Simulation summary

In6PoO12 (space group R-3, rhombohedral) by r2SCAN meta-GGA → DOS effective mass md* of the conduction band 0.21 m_0, effective density of states in the conduction band at room temperature 2.3e+18 cm⁻³, energy offset of the second conduction band from the first 2.97 eV, hole effective mass 13 m_0, mdh* 29 m_0, effective density of states in the valence band at room temperature 3.8e+21 cm⁻³
BaCu2BSe4 (space group I-42m, tetragonal) by r2SCAN meta-GGA → B0 62 GPa
NaLi3Np2S6 (space group C2/m) by r2SCAN meta-GGA → spacing between the uppermost valence band and the next one of like spin 0.00 eV
ZrNiPb (space group F-43m, cubic) by r2SCAN meta-GGA → cell volume per atom 20 Å3/atom
La3Ni2Si2 (space group Immm) by r2SCAN meta-GGA → CIE L* 76, CIELAB a* 1, CIELAB yellow-blue coordinate b* 1, CIE 1976 a,b chroma 2
Sr2Ir2GaSn3 (space group Cm) by r2SCAN meta-GGA → width of the photon-energy range with hyperbolic dispersion 0.00 eV, mean ε2 over 800–2500 nm (interband only, no Drude term) 27
WRu5Ga4 (space group P4/mmm) by r2SCAN meta-GGA → nearest-neighbour Ru–Ga distance 2.55 Å, nearest-neighbour W–Ru distance 2.65 Å
RbCe2SbS8 (space group Cm, monoclinic) by r2SCAN+rVV10 → ΔHf -1.4 eV per atom